Mn$_{3}$Co (Pmmn) by PBEsol => electronic density of states near the Fermi level (within about 0.4 eV) 1.147 states/eV per atom
TiTaMo$_{4}$ (F$\bar{4}$3m) by r2SCAN+rVV10 => electronic density of states near the Fermi level (within about 0.4 eV) 0.706 states/eV per atom